H at the asymmetric 61.9° grain boundary (1 -5 5)/(-7 -1 1) (Σ17) in fluorite CoSi2, lowest arrangement found, 3.96 solute atoms per nm² by DFT-r2SCAN (remark: not checked against measurements; may depend on the cell's size) => average segregation energy per impurity atom with respect to its preferred site in bulk CoSi₂ (negative = favourable) -0.67 eV